According to r2SCAN+rVV10//rev-vdW-DF2, MoO<sub>2</sub>* dissociation to MoO* and O* on Mo/Si-terminated t-MoSi<sub>2</sub>(110) (remark: the same calculation in rev-vdW-DF2 missed its lab check) has an E<sub>TS</sub> − E<sub>IS</sub>, with the adsorbed reactant as initial state of 1.49 eV.

According to r2SCAN+rVV10//rev-vdW-DF2, CH<sub>2</sub>(ads) → CH(ads) + H(ads) on CoSi<sub>2</sub>(111) (Si termination, Si precoverage 16.1 nm⁻²) (A = 1.12 nm²) (remark: the same calculation in rev-vdW-DF2 missed its lab check on clean surfaces' barriers) has an E<sub>TS</sub> − E<sub>IS</sub>, with the adsorbed reactant as initial state of 1.80 eV, an E<sub>TS</sub> − E(separately adsorbed products) of 1.29 eV and a TS energy shift, covered minus clean surface, gas-referenced of 0.66 eV.

According to RPBE//rev-vdW-DF2, the reaction CHCHC* → CHC* + CH* on Ir(111) has an E<sub>TS</sub> − E<sub>IS</sub>, with the adsorbed reactant as initial state of 1.29 eV.

At the r2SCAN+rVV10//rev-vdW-DF2 level, SiH(ads) → H(ads) + Si(ads) on Ru(0001) at 11.8 nm⁻² O precoverage (A = 1.02 nm²) (remark: the same calculation in rev-vdW-DF2 missed its lab check on clean surfaces' barriers; the barrier may be too high, as the path starts above the reactants' lowest state) shows an E<sub>TS</sub> − E<sub>IS</sub>, with the adsorbed reactant as initial state of 0.69 eV, an E<sub>TS</sub> − E(separately adsorbed products) of 0.19 eV and a TS energy shift, covered minus clean surface, gas-referenced of 1.60 eV.

According to rev-vdW-DF2, MoOCl<sub>4</sub>* → MoCl<sub>4</sub>* + O* on Mo(110) precovered with 10.7 Si/nm² (A = 1.12 nm²) (remark: this method missed its lab check on clean surfaces' barriers; the surface itself rearranges; an adsorbed state may be short-lived; it may split as it lands; a ligand has nearly left the adsorbed molecule) has an E<sub>TS</sub> − E<sub>IS</sub>, with the adsorbed reactant as initial state of 0.52 eV.

According to rev-vdW-DF2, the reaction cyclo[CCCHCHCH]* → CHCHCHCC* on Al-terminated RuAl(100) precovered with 5.6 Cl per nm² (1.07 nm² cell) (remark: this method missed its lab check on clean surfaces' barriers; the layer rearranges into a higher form than its reference, and a lower one may exist; the search may have missed a lower arrangement of the layer) has an E<sub>TS</sub> − E<sub>IS</sub>, with the adsorbed reactant as initial state of 1.71 eV.

At the RPBE//rev-vdW-DF2 level, the dissociation of adsorbed CH<sub>3</sub>CHCH<sub>2</sub> into adsorbed CH<sub>3</sub>CHCH and H on Rh(211) shows an E<sub>TS</sub> − E<sub>IS</sub>, with the adsorbed reactant as initial state of 0.40 eV and an E<sub>a</sub>,app (from the gas-phase reactant) of -0.37 eV.

According to r2SCAN+rVV10//rev-vdW-DF2, the elementary step SiH<sub>2</sub>F<sub>2</sub>* → SiH<sub>2</sub>F* + F* on the Ni-terminated (100) surface of δ-Ni<sub>2</sub>Si (axes b < a < c) (remark: the same calculation in rev-vdW-DF2 missed its lab check; it probably has a faster way to split) has an E<sub>TS</sub> − E<sub>IS</sub>, with the adsorbed reactant as initial state of 1.01 eV and an E<sub>a</sub>,app (from the gas-phase reactant) of -1.11 eV.

At the RPBE//rev-vdW-DF2 level, the reaction Ti(CH2)(CH3)* → Ti(CH3)* + CH2* on Si-terminated C49-TiSi2(021) (axes a < c < b) shows an E<sub>TS</sub> − E<sub>IS</sub>, with the adsorbed reactant as initial state of 0.76 eV.

At the optB88-vdW//rev-vdW-DF2 level, the reaction Al(C2H5)3* → Al(C2H5)2* + C2H5* on Al/Ni-terminated NiAl(110) precovered with 6.4 Cl per nm² (A = 0.94 nm²) (remark: the same calculation in rev-vdW-DF2 missed its lab check on clean surfaces' barriers; the layer rearranges into a higher form than its reference, and a lower one may exist; it may split as it lands; the search may have missed a lower arrangement of the layer) shows an E<sub>TS</sub> − E<sub>IS</sub>, with the adsorbed reactant as initial state of 0.23 eV.

At the RPBE//rev-vdW-DF2 level, the reaction Cu(P(CH3)3)(acac)* → Cu(P(CH3)3)* + acac* on Cu(111) (acac: acetylacetonate) (remark: the reactant is unbound in this method, so this means little) shows an E<sub>TS</sub> − E<sub>IS</sub>, with the adsorbed reactant as initial state of 0.37 eV.

At the RPBE//rev-vdW-DF2 level, the surface reaction SiCl<sub>3</sub>OC(CH<sub>3</sub>)(CHC(CH<sub>3</sub>)(O))(ads) → acac(ads) + SiCl<sub>3</sub>(ads) on IrSi(011) with Si termination (lattice parameters b < a < c) (acac: acetylacetonate) (remark: a lower, chelated state may have been missed) shows an E<sub>TS</sub> − E<sub>IS</sub>, with the adsorbed reactant as initial state of 1.99 eV.

According to optB88-vdW//rev-vdW-DF2, the dissociation of adsorbed CH<sub>2</sub>NH into adsorbed CHNH and H on Ni(111) (remark: the same calculation in rev-vdW-DF2 missed its lab check) has an E<sub>TS</sub> − E<sub>IS</sub>, with the adsorbed reactant as initial state of 0.31 eV and an E<sub>a</sub>,app (from the gas-phase reactant) of -0.93 eV.

At the rev-vdW-DF2 level, the reaction SiC* → C* + Si* on Al-terminated Al3Ti(110) (remark: this method missed its lab check) shows an E<sub>TS</sub> − E<sub>IS</sub>, with the adsorbed reactant as initial state of 1.02 eV.

At the RPBE//rev-vdW-DF2 level, the reaction chain-C6* → 2 CCC* on Si-terminated PtSi(011) (axes b < a < c) (chain-C6: a chain of bare carbon atoms) shows an E<sub>TS</sub> − E<sub>IS</sub>, with the adsorbed reactant as initial state of 2.60 eV.